Computed values

Pb2Cd4SSe5 (P3m1)
functional: r²SCAN+rVV10
volume: 31 Å³/atom

NiPtCuAl3 (Pmm2), at 7.5 GPa
functional: r2SCAN meta-GGA
volume: 15 Å³/atom

ZrNb2ReS8 (P3m1)
functional: vdW-DF3-opt2
volume: 20 Å³/atom

Pb2Si5C4Ge3 (R3m), at 1 GPa
functional: r2SCAN meta-GGA
volume: 17 Å³/atom